Ga2TeSe (space group R3m)
functional: PBEsol+D3(BJ)
remark: doubtful: it includes the strain energy of another functional's geometry
formation energy per atom: -0.35 eV atom⁻¹

GeTiO3 (space group #148), 2D slab, 2 layers thick
functional: LDA
ionisation energy: 5.57 eV